DFT results

a free-standing (100) film of 6 cation layers cut from polar orthorhombic (Pca21) ZrO2, polar axis c, 1×2 cell, bare; one-shot HSE06 on r²SCAN+rVV10 orbitals and geometries (remark: not checked against measurements; the k-mesh can miss a band edge); electron affinity from the bulk CBM, averaged over both surfaces 2.92 eV
MgSiO3 with an amorphous structure, reaction Mg-O + H2O → Mg-OH + H-O of one molecule with one Mg-O bond, search over bonds of this kind, lowest result; r²SCAN+rVV10 (remark: barely checked against measurements; a learned potential made the glass; probably about 0.2 eV too low, to judge by coupled cluster on molecules; the search is unsure in glasses with a metal; the molecule may have easier ways to react; the attacked bond doesn't fully break); barrier height ΔE‡ relative to the infinitely separated molecule and glass -0.87 eV
gaseous MoF3Cl2⁻, triplet, anion of: dichlorotrifluoromolybdenum; r²SCAN-D4//ωB97X-D3(BJ) (remark: the singlet is spin-contaminated, so the true gap is probably about twice this); Eel(S = 0) − Eel(S = 1) 0.38 eV
vapor-phase reaction of Cu(acac)2 with Zn(C2H5)2 to form Cu(C2H5)(acac) and Zn(C2H5)(acac), acac: acetylacetonate; transition-state theory with Eckart tunneling on PBE0-D3(BJ)//ωB97X-D3(BJ) (remark: not checked against measurements; overstated, as the saddle lies below the reactants); log10 k at 100 °C (high-pressure limit, k in cm³ molecule⁻¹ s⁻¹) -14.0; log10 k at 200 °C (high-pressure limit, k in cm³ molecule⁻¹ s⁻¹) -14.5; log10 k at 300 °C (high-pressure limit, k in cm³ molecule⁻¹ s⁻¹) -14.7; log10 k at 400 °C (high-pressure limit, k in cm³ molecule⁻¹ s⁻¹) -14.9
bare (100) face of TiN, reaction [C5H7O2]* + Ru(PhEt)(Et-chd) → [C5H7O2]Ru(PhEt)* + Et-chd (Ru(PhEt)(Et-chd) = (1-ethyl-1,4-cyclohexadiene)(ethylbenzene)ruthenium) at a full inhibitor layer of acetylacetone (enol) (bound by Hacac → C5H7O2* + ½ H2; 3.4 per nm²), less one molecule per cell,, 1.78 nm² supercell; r²SCAN+rVV10 (remark: not checked against measurements; a higher saddle may lie on the way; from a constrained structure, not a true saddle); TS energy relative to separated reactants 1.60 eV
methylated amorphous SiO2 as a model for SiOCH, with 2.8 Si–CH3 nm⁻² and 1.4 OH nm⁻², reaction RuCpEt(CO)2 → Ru(C5H5)Et(CO)* + CO (RuCpEt(CO)2 = dicarbonyl(cyclopentadienyl)(ethyl)ruthenium) at a full inhibitor layer of bis(dimethylamino)dimethylsilane (bound by SiMe2(NMe2)2 + H* → SiC4H12N* + C2H7N; 0.7 per nm²), 1.45 nm² supercell; rev-vdW-DF2//r²SCAN+rVV10 (remark: not checked against measurements; from a constrained structure, not a true saddle; one patch of a glass that a learned potential made; the slab may have a lower form); TS energy relative to separated reactants 2.46 eV; transition-state energy relative to the adsorbed state 3.06 eV; ΔE‡ shift of the TS level by the inhibitor (inhibited − uninhibited, best site on each) 1.07 eV
α-quartz germanium dioxide, interstitial tungsten atom (W_i); r2SCAN; nearest-neighbor W-O distance (charge state +4) 1.73 Å; nearest-neighbor W-O distance (charge state +2) 1.77 Å
neutral Li atom interacting with a neutral W atom in vacuum, lowest-energy electronic solution found, vs. two non-interacting atoms; scalar-relativistic r²SCAN (remark: not checked against measurements); V(r = 0.4 Å) 696.8 eV; V(r = 0.45 Å) 499.9 eV; V(r = 0.5 Å) 365.3 eV; V(r = 0.6 Å) 205.8 eV